Calculated properties

Formula & Symmetry & Case & Method & Result \\
\hline
Sb2AlAs3 & P-3m1 & - & rSCAN & density of states within about 0.2 eV of the Fermi level 0.355 states/eV per atom \\
Ti$_{2}$HfCN & #44 & - & PET-OMat-S (machine-learned potential) & volume 13 Å³/atom \\
Ag$_{3}$CdPt$_{6}$ & #6 & +1.5% biaxial strain in the (010) plane & LDA & density of states within about 0.2 eV of the Fermi level 0.657 states/eV per atom \\
Mg2LaZn2 & I4/mmm & -1% biaxial strain in the (110) plane & r2SCAN+SOC & density of states within about 0.2 eV of the Fermi level 0.789 states/eV per atom; energy relative to the unstrained cell 1.492 meV/atom; mean in-plane stress, positive in tension -1.034 GPa \\